First-principles data

HfSeI₂ (space group R3m)
functional: PBEsol
remark: doubtful: it relaxed to a cell whose proportions differ from the given one's by over 8%
lowest optical phonon at the zone centre (negative if imaginary): 79.34 cm⁻¹
mean electronic relative permittivity: 8.531
long-wavelength refractive index (mean over directions): 2.921

lead nickel tungstate (space group C2/m)
functional: r2SCAN
remark: doubtful
hole mass (harmonic mean over directions): 1.038 m_e